We ran GGA-PBEsol on Cd7Ir3 (space group No. 229) (-1.5% isotropic strain within the (111) plane) and found that its average DOS within approximately ±0.4 eV of the Fermi level is 0.501 states/eV per atom, its elastic strain energy is 2.105 meV atom⁻¹ and its avg. in-plane stress (+ = tension) is -1.213 GPa.